Simulation summary

| crystal | case | functional | remark | C_Q(¹⁷O) [MHz] |
|---|---|---|---|---|
| amorphous InGaZnO₄ with a low mass density of 5.24 g cm⁻³ | O atom (bonded to 1 In and 2 Ga; 2.91 Å from the defect) at interstitial H (charge +1; as a hydroxyl; nearest metals Zn at 2.4 Å, In at 2.5 Å, In at 2.7 Å, In at 2.7 Å and Zn at 3.6 Å) | HSE06 on r2SCAN geometries | such values missed their lab check; a learned potential made the glass | 5.20 |